{"compound": "mono-H-terminated Si(100)-(2×1) (one H bonded to each dimer atom)", "system": "etch step (*Si)2(*SiH)SiH + Cl2(g) → (*Si)2SiHCl + *SiHCl (Cl2 breaking the Si-Si dimer bond), lateral cell area of 1.18 nm²", "method": "transition-state theory on r²SCAN+rVV10", "remark": "this method missed its lab check on barriers; a lower path may exist", "log10 r (r in s⁻¹ per free site) from the gas phase at 1 Torr, 25 °C": 0.7, "log10 r (r in s⁻¹ per free site) from the gas phase at 1 Torr, 250 °C": 1.7, "log10 r (r in s⁻¹ per free site) from the gas phase at 1 Torr, 600 °C": 2.3, "log10 k (k in s⁻¹) at 25 °C, starting from the adsorbed state": 7.1, "log10 k (k in s⁻¹) at 250 °C, starting from the adsorbed state": 9.3}